amorphous InZnO_x (In/Zn = 1/1), O atom (bonded to 3 In and 1 Zn; 3.27 Å from the defect) at an O vacancy with one H 3.4 Å away (charge -1; as H on metal; the missing O was bonded to 3 In and 1 Zn; the metals nearest to the vacant site are Zn at 1.6 Å, In at 1.9 Å, In at 1.9 Å, In at 2.8 Å and In at 3.4 Å) by HSE06 on r2SCAN geometries (remark: such values missed their lab check; a learned potential made the glass; it may ionize in a larger cell; metals trap two of the electrons, and in HSE06 such forms are almost never as stable as charge +1) => quadrupole coupling C_Q of ¹⁷O 3.08 MHz
diamond cubic Si [Fd-3m], S on Si's site next to interstitial C, charge +1, Cs symmetry, local vibrational mode: the 2nd highest of 2 by DFT (r2SCAN) => harmonic wavenumber 786 cm-1, harmonic wavenumber (64-site cell, one k-point) 781 cm-1, harmonic wavenumber (³⁴S in place of ³²S at the defect's S) 784 cm-1, harmonic wavenumber (¹³C in place of ¹²C at the defect's C) 761 cm-1, harmonic wavenumber (³⁰Si in place of ²⁸Si at a Si 1.89 Å from the defect's C) 784 cm-1
otherwise H-saturated Ge(001)(2×1), reaction GeH3SiH3(g) → GeH2SiH3* + H* (dissociative adsorption) at the two atoms of one dimer (bare Ge and bare Ge), surface cell area 2.56 nm² by rev-vdW-DF2//r2SCAN+rVV10 (remark: not checked against measurements) => adsorption energy before reaction (negative if bound) -0.49 eV, reaction energy (from the separated reactants to the product) -1.61 eV
attack of HF(aq) that breaks the Si–N bond of Si(NH2)(OH)2-N(SiH3)2 (a cluster representing silicon nitride), 3 extra explicit H2O, [etchant] = 1 M, associative pathway by ωB97M-V/SMD//B3LYP-D4 (remark: this method missed its lab check) => electronic energy of the third transition state relative to the separated reactants (H transfer) -22.6 kJ/mol